* CuCs$_{3}$F$_{7}$ (P4/mbm): r2SCAN meta-GGA nearest neighbours (Cu–F) 1.77 Å, nearest neighbours (Cs–F) 2.97 Å
* Ni4CuGe (C2/m): r2SCAN meta-GGA nearest neighbours (Ni–Cu) 2.48 Å, nearest neighbours (Ni–Ge) 2.48 Å
* MnLuRbSe$_{3}$ (Cmcm): r²SCAN+rVV10 nearest neighbours (Mn–Se) 2.47 Å, nearest neighbours (Lu–Se) 2.82 Å, nearest neighbours (Rb–Se) 3.43 Å
* Rb2U2NpS6 (C2/m): r²SCAN+rVV10 nearest neighbours (U–S) 2.76 Å, nearest neighbours (Np–S) 2.81 Å, nearest neighbours (Rb–S) 3.34 Å
* Ni$_{3}$Mg$_{2}$Si$_{2}$ (Pmma): r2SCAN meta-GGA nearest neighbours (Ni–Si) 2.26 Å, nearest neighbours (Mg–Ni) 2.55 Å
* Zn$_{3}$Pd$_{12}$As (P4/mmm): r2SCAN meta-GGA nearest neighbours (Pd–Zn) 2.73 Å, nearest neighbours (Pd–As) 2.74 Å, nearest neighbours (Pd–Pd) 2.74 Å
* IrPd2In4 (I4/mmm): r2SCAN meta-GGA nearest neighbours (Ir–In) 2.79 Å, nearest neighbours (Pd–In) 2.79 Å
* C$_{7}$H$_{4}$N$_{3}$OTl (P2$_{1}$/c): r²SCAN+rVV10 nearest neighbours (C–H) 1.08 Å, nearest neighbours (C–N) 1.16 Å, nearest neighbours (O–N) 1.30 Å, nearest neighbours (C–C) 1.38 Å, nearest neighbours (Tl–O) 2.58 Å
* Ni2In-type FeMnGe (P6$_{3}$/mmc): r2SCAN meta-GGA nearest neighbours (Mn–Ge) 2.45 Å, nearest neighbours (Fe–Fe) 2.54 Å
* ordered Hf$_{0.5}$Ti$_{0.5}$Nb$_{2}$ (P$\bar{1}$): r2SCAN meta-GGA nearest neighbours (Nb–Nb) 2.54 Å, nearest neighbours (Ti–Nb) 2.80 Å, nearest neighbours (Hf–Nb) 2.84 Å
* Ag$_{2}$YCl$_{5}$ (C2/c): r²SCAN+rVV10 nearest neighbours (Ag–Cl) 2.59 Å, nearest neighbours (Y–Cl) 2.61 Å
* ordered MgHf$_{0.5}$Zr$_{4.5}$ (P4/mmm): r2SCAN meta-GGA nearest neighbours (Zr–Zr) 3.14 Å, nearest neighbours (Hf–Zr) 3.17 Å, nearest neighbours (Mg–Zr) 3.17 Å
* NbHfTe$_{4}$ (P$\bar{3}$m1): r²SCAN+rVV10 nearest neighbours (Nb–Te) 2.83 Å, nearest neighbours (Hf–Te) 2.86 Å
* Fe$_{7}$Cr (Fm$\bar{3}$m): r2SCAN meta-GGA nearest neighbours (Cr–Fe) 2.58 Å, nearest neighbours (Fe–Fe) 2.58 Å
* VRbFrSe$_{3}$ (C2/m): r²SCAN+rVV10 nearest neighbours (V–Se) 2.27 Å, nearest neighbours (Rb–Se) 3.43 Å, nearest neighbours (Fr–Se) 3.62 Å
* VTi$_{4}$Ge$_{3}$ (I4/mcm): r2SCAN meta-GGA nearest neighbours (Ge–Ge) 2.51 Å, nearest neighbours (V–V) 2.51 Å, nearest neighbours (V–Ge) 2.55 Å, nearest neighbours (Ti–Ge) 2.65 Å